Calculated properties

According to LDA, a nanosheet of GeSb2Se2Te2 (remark: without LO-TO splitting) has a maximum zone-center phonon frequency (no LO-TO splitting) of 200 1/cm.
At the PBE+U level, rhombohedral NiMgRb2F6 [R-3m] shows a largest on-site spin moment of 1.840 μ_B.